Simulation summary

SnSSe, two-dimensional structure | PBEsol+D3(BJ)+SOC (remark: doubtful) | electron affinity χ 5.4 eV